Computed values

zinc-blende-type GaN alloyed with Zn and Zr at cation fractions of 12.5% and 12.5%, respectively, fully relaxed, single Ga36Zn6Zr6N48 SQS | DFT-LDA (remark: not checked against measurements) | energy relative to the wurtzite phase 1.4 meV per formula unit
zinc-blende-type AlN alloyed with Zn and Zr at cation fractions of 16.7% and 16.7%, respectively, fully relaxed, single Al32Zn8Zr8N48 SQS | HSE06 on r2SCAN+rVV10 geometries (remark: not checked against measurements) | energy relative to the wurtzite phase 43.7 meV per formula unit
B3-type AlN with Sc at 50% cation-site occupancy, fully relaxed, single Al24Sc24N48 SQS | DFT (PBEsol) (remark: not checked against measurements) | energy relative to the wurtzite phase 41.2 meV per formula unit
rock salt-type AlN:Ca,Hf (12.5% Ca, 12.5% Hf, relative to all cations), fully relaxed, single Al36Ca6Hf6N48 SQS | r2SCAN meta-GGA (remark: the same calculation in r2SCAN+rVV10 missed its lab check) | energy relative to the wurtzite phase 285.8 meV per formula unit
layered hexagonal (held flat) Al0.75Sc0.25N with Gd on 8.33% of the cation sites, stress-free, one quasi-random Al32Sc12Gd4N48 cell | r2SCAN meta-GGA (remark: not checked against measurements) | energy relative to the wurtzite phase 149.8 meV per formula unit
AlN:Ca (layered hexagonal, planarity enforced, Ca = 18.8% of cations, compensating V_N = 6.25% of N sites), fully relaxed, single Al39Ca9N45 SQS | HSE06 on r2SCAN+rVV10 geometries (remark: not checked against measurements) | energy relative to the wurtzite phase 178.9 meV per formula unit
layered hexagonal (held flat) Al0.83Sc0.17N with compensating vacancies on 2.08% of the cation sites and compensating vacancies on 2.08% of the N sites, stress-free, one quasi-random Al39Sc8N47 cell | r2SCAN meta-GGA (remark: not checked against measurements) | energy relative to the wurtzite phase 124.3 meV per formula unit
B3-type ZnO with Mg at 25% cation-site occupancy, fully relaxed, single Zn36Mg12O48 SQS | DFT-LDA (remark: not checked against measurements) | energy relative to the wurtzite phase 15.1 meV per formula unit